First-principles data

Compound & Space group & Functional & Refractive index in the long-wavelength limit & Electronic contribution to the dielectric constant & Refractive index at a wavelength of 589 nm & Birefringence in the long-wavelength limit & Birefringence at a wavelength of 589 nm & Constringence \\
\hline
lead neodymium indium chloride (PbNdInCl$_{6}$) & P$\bar{3}$1c, trigonal & r2SCAN+rVV10 shifted to the HSE06 gap & 1.91 & 3.64 & 1.97 & 0.051 & 0.055 & 19 \\
rhombohedral LaFeO3 & R-3c & r2SCAN+U shifted to the HSE06 gap & 2.24 & 5.03 & 2.32 & 0.065 & 0.070 & 20 \\